Task: estimate the a collision-limit estimate on PBE0-D3(BJ) result for the gas-phase reaction [Y(SMe)3]2 → 2 Y(SMe)3 (remark: not checked against measurements).
Answer: log10 of the upper limit to the high-pressure-limit rate constant (s⁻¹) at 200 °C -13.8, log10 of the upper limit to the high-pressure-limit rate constant (s⁻¹) at 300 °C -8.0 and log10 of the upper limit to the high-pressure-limit rate constant (s⁻¹) at 400 °C -3.9

Task: estimate the optB88-vdW//rev-vdW-DF2 result for the reaction Co(Me-amd)2* → Co(CH3NC(CH3)NCH2)(Me-amd)* + H* on Al/Co-terminated CoAl(110) (Me-amd: N,N'-dimethylacetamidinate) (remark: this method puts whole depositions too far uphill).
Answer: ΔrE for separately adsorbed species -0.21 eV

Task: estimate the HSE06-D3(BJ)//r2SCAN+rVV10 with a CCSD(T) cluster correction result for the etch step (*Ge)SiF3 + H(g) → *Ge• + SiHF3(g) (H• breaking the last Si-Ge back bond, from the Si side; once the site has reacted with 2 F2) on F-terminated Si0.5Ge0.5(100)-(2×1) surface with one F per dimer atom (four-coordinate silicon site, initial bond distances 1.56, 1.59 and 1.59 Å to fluorine and 2.36 Å to germanium, 1.22 nm² cell) (remark: not checked against measurements; one random arrangement of the alloy).
Answer: adsorption energy before reaction (negative if bound) -0.02 eV

Q: What does transition-state theory on rev-vdW-DF2//r2SCAN+rVV10 give for MoCl5 adsorbed on amorphous SiO2 with 4.1×10¹⁴ OH/cm² (1.45 nm² supercell) (remark: not checked against measurements; one patch of a glass that a learned potential made; the slab has a lower form)?
A: The Arrhenius desorption activation energy of the intact molecule at 250 °C is 0.82 eV, the log10[k_des,mol (s⁻¹)] at 150 °C is 8.1, the log10[k_des,mol (s⁻¹)] at 250 °C is 10.0, the log10[k_des,mol (s⁻¹)] at 350 °C is 11.3 and the log10[k_des,mol (s⁻¹)] at 450 °C is 12.1.

Q: What does B3LYP-D4/C-PCM with no outer waters give for [Cr(NH3)5(H2O)]³⁺ in aqueous solution (S = 3/2 state in an octahedral environment)?
A: The O–H bond length for the most positively charged H is 0.973 Å, the zero point energy EZP is 579.8 kJ mol⁻¹ and the Cr coordination number is 6.

Q: What does r2SCAN give for the (F(O) + F(O)) complex in sapphire (aluminum oxide) (net charge -2 e) (remark: the vacancy's electrons may be shared out unevenly)?
A: The net atomic charge from Bader analysis for one O atom 4.1 Å from the center of the defect is -1.65 e and the net atomic charge from Bader analysis for one O atom 4.8 Å from the center of the defect is -1.67 e.

Q: What does r2SCAN+rVV10 give for an N atom (bonded to 2 C, and to Mo of the surface) of intact adsorbed 1,2,4-triazole on bare Mo(110) slab (surface coverage 0.89 nm⁻²)?
A: The length of the shortest nitrogen–carbon bond is 1.36 Å, the longest N–C bond length is 1.42 Å, the nitrogen–molybdenum bond distance to the surface is 2.12 Å and the vertical offset Δz from the highest non-H atom of the pre-adsorption surface is 2.2 Å.

Task: estimate the r2SCAN+rVV10 result for the tetragonal (P42/nmc) phase of ZrO2 doped with Zn on 6.25% of cation sites, with 3.12% of the O sites vacant for charge compensation (σ = 0, single SQS configuration, Zr30Zn2O62) (remark: not checked against measurements).
Answer: shortest pseudocubic lattice parameter 5.080 Å, middle pseudocubic lattice parameter 5.086 Å and pseudocubic long-axis length 5.174 Å

Task: estimate the HSE06 result for the (V(Si) + P(Si)) complex in 4H-silicon carbide (in the lowest-lying minimum on its diffusion path) (remark: a rival form or path lies close; not checked against measurements).
Answer: relaxation volume in charge state -2 with the Fermi level at the valence band maximum 1.3 Å^3 and relaxation volume (charge state -2, electron reservoir at the CBM) 0.6 Å^3

Task: estimate the LAK + defect scattering theory result for the Pd(Ti) defect in titanium disilicide (Fddd) (a shortest, b intermediate, c longest) (remark: not checked against measurements).
Answer: orientationally averaged specific residual resistivity (dilute limit) 39.6 μΩ cm per at.%

Q: What does detailed balance with unit sticking on r2SCAN+rVV10//rev-vdW-DF2 give for SiClF3 adsorbed on the Co/Si-terminated CoSi(100) surface (remark: the same calculation in rev-vdW-DF2 missed its lab check on binding energies; the slab's lower magnetic state isn't used)?
A: The log10(kd/s⁻¹) for desorption at 200 °C is 10.8, the log10(kd/s⁻¹) for desorption at 300 °C is 11.6 and the log10(kd/s⁻¹) for desorption at 400 °C is 12.1.

Task: estimate the rev-vdW-DF2 result for SiCl2I2 surface species on an MoSi2(112) slab (tetragonal, Si-terminated) (remark: an adsorbate has partly split).
Answer: ΔZPE of adsorption -0.02 eV, Bader charge on the adsorbate (net) -0.87 e, ΔΦ upon adsorption (1 adsorbate per 1.24 nm²) 0.80 eV and maximum harmonic vibrational wavenumber of the adsorbate 448 1/cm

Task: estimate the rev-vdW-DF2 result for the reaction Ru(acac)3* → Ru(acac)2* + acac* on Al-terminated RuAl(100) precovered with 1.2 acac per nm² (1.61 nm² cell, acac: acetylacetonate) (remark: this method missed its lab check on clean surfaces' barriers; the path may rise further; only an estimate, as no saddle converged).
Answer: forward barrier Ea,fwd, referenced to the adsorbed reactant 0.03 eV

Q: What does LC-ωPBE-D3(BJ)/SMD//B3LYP-D4 give for the aqueous cleavage of the As-O bond of As(OH)2-OAs(OH)2 (a cluster model of the native oxide of a III-V compound of As) by H2O2 (keeping its O-O bond) (explicit solvation by 3 further H2O, 1 mol dm⁻³ etchant, associative mechanism as an alternative to the lowest route found) (remark: this method missed its lab check)?
A: The free energy of activation ΔG_act (25 °C, max. rise from reactants or any prior minimum) is 112.7 kJ mol⁻¹.

Q: What does r2SCAN on r2SCAN+rVV10 geometries give for the reaction B-O + H2O → B-OH + H-O of one molecule with one B-O bond in B/P co-doped amorphous silica (3 B and 2 P per 14 Si, Si28B6P4O75 supercell) (one reaction site chosen for a low transition state: 1.36 Å bond, attacked B 3-fold coordinated by O, leaving O linked to 1 B and 1 Si at 160° from the bond) (remark: the same calculation in r2SCAN+rVV10 missed its lab check on reaction energies; the glass is a bond-switching model)?
A: The product-state energy with the free molecule plus empty glass as the zero of energy (negative = more stable) is -0.53 eV.

Q: What does HSE06 on r2SCAN+rVV10 geometries give for Sn-alloyed polar Pca2₁ ZrO2 with Sn on 6.25% of cation sites (σ = 0, single SQS configuration, Zr30Sn2O64) (remark: not checked against measurements)?
A: The calculated energy band gap (counting any defect levels) is 5.3 eV.

Q: What does LAK on r2SCAN geometries give for an O atom (bonded to 2 In, 1 Ga and 1 Zn; to 2 In and 1 Ga without the defect; 3.16 Å from the defect) at an O vacancy (charge 0; the missing O was bonded to 2 In, 1 Ga and 1 Zn; nearest metals Zn at 1.7 Å, Ga at 1.7 Å, In at 2.6 Å, In at 3.0 Å and In at 3.7 Å) in amorphous indium gallium zinc oxide with an atomic ratio of In:Ga:Zn = 3:2:1 (remark: such values missed their lab check; a learned potential made the glass)?
A: The nuclear quadrupole coupling constant C_Q of ¹⁷O is 4.07 MHz.

Q: What does ωB97M-V//ωB97X-D3(BJ) give for gaseous ZrCl2(OtBu)⁻ (singlet, anion of: (tert-butoxo)dichlorozirconium)?
A: The S–T gap E_triplet − E_singlet (without ZPVE) is 0.28 eV.

Task: estimate the one-shot HSE06 on r2SCAN+rVV10 orbitals and geometries result for an isolated slab with 5 metal-atom layers built from bulk antipolar Pbca HfO2 in the (011) orientation (clean slab, indexed to a 10.0 × 5.2 × 5.0 Å bulk cell) (remark: not checked against measurements; it may have no barrier to the lower form; only metastable; the k-mesh can miss a band edge).
Answer: E_vac − E_VBM averaged over both surfaces 7.31 eV, electron affinity χ (two-surface average) 1.66 eV and calculated energy band gap (counting any surface states) 5.7 eV

Task: estimate the r2SCAN+rVV10 result for the etch step (*Si)GeF3 + F2(g) → *SiF + GeF4(g) (F2 breaking the last Ge-Si back bond) on Si(111), with one H on each top Si atom (1.15 nm² cell).
Answer: d_Si-F (new bond, product) 1.62 Å

Task: estimate the HSE06 result for the La(Mo) defect in 2H-molybdenum diselenide (remark: the carriers may be the host's own; less sure for a partly filled d or f shell; not checked against measurements).
Answer: (-1/-2) charge transition level above the VBM 0.79 eV and (-1/-2) charge transition level below the CBM 0.63 eV

Task: estimate the r2SCAN+rVV10 result for lone Cd atom on a substrate-free h-BN monolayer with a four-atom hole left by taking out one N and its three nearest neighbours (adsorbed state, 68-atom supercell of the sheet).
Answer: highest occupied molecular orbital (HOMO) energy with respect to the vacuum on the atom's side of the sheet -6.04 eV and lowest unoccupied molecular orbital (LUMO) energy with respect to the vacuum on the atom's side of the sheet -5.60 eV

Task: estimate the r2SCAN result for Nb3In (Pm-3n) (at the r2SCAN equilibrium geometry) (remark: the lattice has imaginary phonons at 295 K in one or more functionals).
Answer: ρ₀λ product (constant mean free path approximation) 8.67 ×10⁻¹⁶ Ω m²

Q: What does ωB97M-V/SMD//B3LYP-D4 with no outer waters give for aqueous-phase [La(C2H3O2)(H2O)8]2+ (tricapped trigonal prismatic, singlet, ligand bound by 1 carboxyl O; ligand, in any protonation state: acetate)?
A: The E(HOMO) is -10.311 eV, the LUMO level (possibly a diffuse orbital) is 0.279 eV, the solvation energy ΔE_solv in implicit solvent is -938.6 kJ mol⁻¹ and the dipole moment relative to the centre of mass is 15.79 D.

Q: What does transition-state theory on rev-vdW-DF2//r2SCAN+rVV10 give for the etch step HCl(g) → Cl (on 1 Ti) + H (on 1 O) (HCl splitting its H-Cl bond, starting over Ti and O) on fluorinated anatase TiO2(001), with 4.7 terminal F per nm² (1.28 nm² surface cell) (remark: not checked against measurements)?
A: The common logarithm of the reaction frequency per free site in s⁻¹ at 25 °C, gas supplied at 1 Torr is 2.9, the common logarithm of the reaction frequency per free site in s⁻¹ at 250 °C, gas supplied at 1 Torr is 3.0, the common logarithm of the reaction frequency per free site in s⁻¹ at 600 °C, gas supplied at 1 Torr is 3.2 and the log10 of the rate constant (s⁻¹) from the adsorbed state at 25 °C is 10.4.

Task: estimate the r2SCAN on r2SCAN+rVV10 geometries result for a surface O atom (bonded to Zn and 2 In, and to Mg of the adsorbate; 1.8 Å below the adsorbate-free surface's top heavy atom) beside reacted MgCp2 (split into C5H5Mg (on O and Zn) and C5H5 (on In)) on bare a-InGaZnO4 (surface coverage 0.86 nm⁻²) (remark: one small patch, and a learned potential made the glass; other products may be lower).
Answer: ground-state QTAIM charge of O -1.33 e and q_Bader(O) with the core hole (hole charge included) -0.84 e

Q: What does optB88-vdW//rev-vdW-DF2 give for Ru(CH3C(CH)CHC(CH2)CH3)* → Ru* + CH3C(CH)CHC(CH2)CH3* on Ru(0001) (remark: the same calculation in rev-vdW-DF2 missed its lab check)?
A: The forward barrier Ea,fwd, referenced to the adsorbed reactant is 0.52 eV.

Q: What does r2SCAN give for an O atom (bonded to 1 In, 2 Ga and 1 Zn; to 2 Ga and 1 Zn without the defect; 3.89 Å from the defect) at an O vacancy (charge +2; the missing O was bonded to 3 Ga; nearest metals Ga at 2.3 Å, Ga at 2.6 Å, Ga at 2.8 Å, Ga at 2.8 Å and Zn at 2.9 Å) in amorphous indium gallium zinc oxide with an atomic ratio of In:Ga:Zn = 1:3:2 (remark: not checked against measurements; a learned potential made the glass; without the cell's charged background, about 0.2 eV higher per unit of positive charge; with the core hole its sign may differ)?
A: The O 1s BE shift (initial state only) vs. mean O BE of the defect-free film is 0.50 eV and the initial-state O 1s core-level binding energy shift relative to the same atom in the defect-free structure is 0.21 eV.

Q: What does HISS give for the Ru(Al) defect in w-aluminum nitride (total spin moment of 0 μB in the +1 charge state and 1 μB in the 0 charge state) (remark: from an extrapolated curve; such barriers missed their lab check, and real ones can be far lower)?
A: The classical activation energy for electron capture at charge +1, from the CC diagram is 2.20 eV.

Task: estimate the r2SCAN result for P at the coincidence interface of Cu(111) with β-Si3N4(0001) (one solute atom per 0.50 nm², matched at 9:1 surface cells, rotated by 0°, Si3N4 strained by -0.3% and -0.3%) (remark: this method missed its lab check; an idealized interface, with no sites tried inside the Si3N4; may not be fully relaxed; the conductor would break within itself first; the fracture surfaces are metastable).
Answer: Rice-Wang ΔW_sep per solute, solute retained on the cleaved Cu surface (< 0 embrittling) -0.84 eV and ΔW_sep per unit area, solute staying with the Cu slab on separation -0.27 J/m²

Task: estimate the r2SCAN ΔSCF result for an In atom (neighbours O at 2.03, 2.08, 2.12, 2.12 and 2.25 Å; nearest metal Ga at 3.00 Å; 2.3 Å from the defect) at an O vacancy (charge +2; the missing O was bonded to 3 In; nearest metals In at 2.3 Å, In at 2.5 Å, In at 2.7 Å, Ga at 3.3 Å and Ga at 3.9 Å) in amorphous indium gallium zinc oxide with an atomic ratio of In:Ga:Zn = 1:2:1 (remark: not checked against measurements; a learned potential made the glass; without the cell's charged background, about 0.2 eV higher per unit of positive charge).
Answer: In 3d core-level shift (CLS) from the mean In binding energy in the pristine film 0.05 eV

Q: What does RPBE//r2SCAN+rVV10 give for the reaction NH2(surface) + HCl(g) → Cl(surface) + NH3(g) on NH2/NH-terminated β-Si3N4(0001) (6.0/6.0 per nm²) after swapping 4.0 NH2 per nm² for Cl (1.50 nm² surface cell) (remark: not checked against measurements)?
A: The mean ΔE_rxn from zero up to this coverage is -0.44 eV and the coverage-averaged reaction energy, 2.0 nm⁻² → this coverage is -0.38 eV.